DFT results

DFT (PBEsol) gives orthorhombic Ta2V(001) (space group Fmmm) (slab thickness = 13.3 Å) a nearest-neighbor distance averaged over all atoms of 2.622 angstrom, an extent of the slab's atomic coordinates along the surface normal of 10.74 angstrom and a smallest interatomic separation of 2.596 angstrom.
DFT (PBE) predicts that tetragonal MoCrAl(110) (space group I4mm) (slab thickness = 4.3 Å) (remark: doubtful) has an electron work function of 4.70 eV.
rSCAN gives a nanosheet of monoclinic Hf2TiS6 (space group C2/m) (1L) a CBM depth below vacuum of 5.69 eV.
DFT (PBEsol) predicts that rhombohedral ZrTaC2(11-20) (space group R-3m) (slab thickness = 6.4 Å) has an electron work function of 3.74 eV.